First-principles data

* Mg2Ni3Sc (P4/mmm): r²SCAN theoretical density 5.185 g cm⁻³, average nearest-neighbor distance 2.651 Å, lattice parameter along the a axis 3.125 Å, unit cell dimension c 8.846 Å, average Ni-site bond length (14 nearest neighbors) 2.832 Å
* AlNaO4Zr (I-4): HSEsol conduction-band effective mass 0.60 m_0
* KRbMg3GeP4 (P2), -1.2% uniaxial strain along [001]: HSE06 average volume per atom 25 Å³ per atom
* V5Zn (Cmmm): r²SCAN lattice parameter along the a axis 4.320 Å, b-axis lattice constant 12.13 Å, unit cell dimension c 3.049 Å, theoretical density 6.654 g cm⁻³, average nearest-neighbor distance 2.498 Å, mean V–neighbor distance (8 nearest neighbors) 2.580 Å
* FePt2Ni (C2/m): PBEsol+SOC magnetization M 1.1 Bohr magnetons per atom
* NbRbSe3 (Cmc2_1), (001)-plane biaxial strain: +2%: GGA-PBEsol (remark: without LO-TO splitting) top zone-centre optical mode 314 cm^-1
* Ti5VC3N3 (P3m1): GGA-PBEsol C33 546.3 GPa, C44 221.5 GPa, Voigt-Reuss-Hill Poisson ratio ν_VRH 0.209, longitudinal acoustic velocity (polycrystalline average) 10.29 km s⁻¹, vt (polycrystal) 6.236 km s⁻¹, elastic Debye temperature θD 971.8 K
* Al4As3Ga2P3 (P3m1): GGA-PBEsol average volume per atom 22 Å³ per atom
* InGa2P2As (I-4m2): GFN1-xTB (tight binding) GH 33.16 GPa, modulus of elasticity (Hill average) 85.86 GPa, C11 119.1 GPa, C12 34.35 GPa, C13 55.14 GPa, C33 99.26 GPa
* BiBr6KNa2 (R3), +1.6% biaxial (0001) strain at constant perpendicular cell length: WC calculated smallest direct gap 3.630 eV
* Ag5Bi2Cs (P3m1): r2SCAN+SOC density of states N(E) averaged over approximately EF ± 0.2 eV 0.343 states/eV per atom
* Hf2S2Se4Sn (P3m1): r2SCAN+D3(BJ) calculated smallest direct gap 1.667 eV